First-principles data

formula	symmetry	method	result
C8H12CdN10O2	Cc	r2SCAN+rVV10	mean net atomic charge of Cd from Bader analysis 1.36 e; mean net atomic charge of C from Bader analysis 0.77 e; mean net atomic charge of O from Bader analysis -1.25 e; mean net atomic charge of N from Bader analysis -0.64 e; mean net atomic charge of H from Bader analysis 0.12 e
HoFe6Sn6	Immm	r2SCAN meta-GGA	mean net atomic charge of Ho from Bader analysis 1.44 e; mean net atomic charge of Fe from Bader analysis 0.01 e; mean net atomic charge of Sn from Bader analysis -0.25 e
Y4In5Ga2	P2/m	r2SCAN meta-GGA	mean net atomic charge of Y from Bader analysis 1.51 e; mean net atomic charge of In from Bader analysis -0.75 e; mean net atomic charge of Ga from Bader analysis -1.14 e
As2 Cs3 Tl1	Ibam	r2SCAN+rVV10	mean net atomic charge of Cs from Bader analysis 0.69 e; mean net atomic charge of Tl from Bader analysis 0.26 e; mean net atomic charge of As from Bader analysis -1.16 e
Sc3Mn7B2	R-3m	r2SCAN meta-GGA	mean net atomic charge of Sc from Bader analysis 1.46 e; mean net atomic charge of Mn from Bader analysis -0.30 e; mean net atomic charge of B from Bader analysis -1.13 e
LiCmMo2O8	I-4	r2SCAN meta-GGA	mean net atomic charge of Li from Bader analysis 0.94 e; Bader partial charge averaged over Cm sites 2.26 e; mean net atomic charge of Mo from Bader analysis 2.76 e; mean net atomic charge of O from Bader analysis -1.09 e
Ba4 O12 Pt1 Ti3	P3m1	r2SCAN meta-GGA	mean net atomic charge of Ba from Bader analysis 1.60 e; mean net atomic charge of Pt from Bader analysis 1.55 e; mean net atomic charge of Ti from Bader analysis 2.30 e; mean net atomic charge of O from Bader analysis -1.24 e
YCoSi	P4/nmm	r2SCAN meta-GGA	mean net atomic charge of Y from Bader analysis 1.56 e; mean net atomic charge of Co from Bader analysis -0.62 e; mean net atomic charge of Si from Bader analysis -0.94 e
V6FeSi	Pm-3	r2SCAN meta-GGA	mean net atomic charge of V from Bader analysis 0.48 e; mean net atomic charge of Fe from Bader analysis -1.40 e; mean net atomic charge of Si from Bader analysis -1.49 e
SrRh4As2	P42/mnm	r2SCAN meta-GGA	mean net atomic charge of Sr from Bader analysis 1.37 e; mean net atomic charge of Rh from Bader analysis -0.23 e; mean net atomic charge of As from Bader analysis -0.23 e
Ca2 Cu1 F2 O2	I4/mmm	r2SCAN+U	mean net atomic charge of Ca from Bader analysis 1.64 e; mean net atomic charge of Cu from Bader analysis 1.05 e; mean net atomic charge of O from Bader analysis -1.31 e; mean net atomic charge of F from Bader analysis -0.86 e
Ba1 H6 Si1	R$\bar{3}$m	r2SCAN meta-GGA	mean net atomic charge of Ba from Bader analysis 1.49 e; mean net atomic charge of Si from Bader analysis 2.81 e; mean net atomic charge of H from Bader analysis -0.72 e
Zr2V3Ge4	P21/c	r2SCAN meta-GGA	mean net atomic charge of Zr from Bader analysis 1.41 e; mean net atomic charge of V from Bader analysis 0.84 e; mean net atomic charge of Ge from Bader analysis -1.33 e
C$_7$H$_8$BrCuNO	P$\bar{1}$	r2SCAN+rVV10	mean net atomic charge of N from Bader analysis -1.33 e; mean net atomic charge of H from Bader analysis 0.07 e; mean net atomic charge of Cu from Bader analysis 1.04 e; mean net atomic charge of C from Bader analysis 0.21 e; mean net atomic charge of O from Bader analysis -1.12 e; mean net atomic charge of Br from Bader analysis -0.59 e
Cs1 Fe2 I8 Mg1	P1	r2SCAN+U+rVV10	mean net atomic charge of Cs from Bader analysis 0.85 e; mean net atomic charge of Mg from Bader analysis 1.67 e; mean net atomic charge of Fe from Bader analysis 1.08 e; mean net atomic charge of I from Bader analysis -0.59 e
Ba1 S4 Tb2	Pnma	r2SCAN+rVV10	mean net atomic charge of Ba from Bader analysis 1.48 e; mean net atomic charge of Tb from Bader analysis 1.97 e; mean net atomic charge of S from Bader analysis -1.35 e